Simulation summary

We ran PBEsol on a neutral O vacancy (4-fold site) in Sr2ZrRuO6 (space group I4/m) (30-atom cell, from the pure elements) (remark: doubtful) and found that its formation energy is 4.69 eV.
When a neutral bromine-on-iodine antisite (BrI) in a sheet of Y2C2IBr (24-atom supercell, referenced to the pure elements) is calculated with PET-OMAD-S (machine-learned potential), the formation energy is -0.66 eV.
We ran PET-OMAD-S (machine-learned potential) on a neutral tellurium-on-mercury antisite (TeHg) in ordered Hg0.5Zn0.5Te (space group P3m1) (36-atom supercell, referenced to the pure elements) and found that its formation energy is 1.80 eV.
We ran r2SCAN on a neutral oxygen vacancy (VO) in cubic strontium titanate (space group Pm-3m) (40-atom supercell, referenced to the pure elements) and found that its formation energy is 6.05 eV.
We ran r2SCAN+SOC on a neutral Al-on-Zr antisite (next to 12 Al, 1 Sr and 3 Zr) in SrCaZr2Al8 (space group Cm) (36-atom cell, from the pure elements) (remark: doubtful: it includes the strain energy of another functional's geometry) and found that its formation energy is 2.26 eV.
We ran MACE-MPA-0 (machine-learned potential) on a neutral selenium vacancy (VSe) (site 1 of 2) in Ge6S3Se2Te (space group P3m1) (36-atom supercell, referenced to the pure elements) and found that its formation energy is 1.95 eV.
We ran PBEsol on a neutral oxygen vacancy (VO) (next to 3 Nb and 1 Zr) in Nb2ZrHfO8 (space group Pm) (24-atom supercell, referenced to the pure elements) and found that its formation energy is 5.20 eV.
We ran PBE on a neutral Ta vacancy in Ta2Si (space group I4/mcm) (24-atom cell, Ta-rich) and found that its formation energy is 2.98 eV.
When a neutral germanium vacancy (VGe) in trigonal strontium digermanide (27-atom host supercell, Ge-rich regime) is calculated with PET-OMAD-S (machine-learned potential), the formation energy is 0.99 eV.
When a neutral silicon-on-germanium antisite (SiGe) (site 6 of 6) in SnSi5Ge6 (space group Pm) (24-atom supercell, referenced to the pure elements) is calculated with PBE, the formation energy is 0.00 eV.
When a neutral niobium vacancy (VNb) in L12 Zn3Nb (32-atom host supercell, Zn-rich regime) is calculated with PET-MAD-S 1.6 (machine-learned potential), the formation energy is 1.30 eV.
We ran PET-OMAD-S (machine-learned potential) on a neutral silicon-on-titanium antisite (SiTi) (next to 3 Ge and 7 Si) in ordered TiGe0.5Si1.5 (space group C2) (36-atom supercell, referenced to the pure elements) and found that its formation energy is 3.86 eV.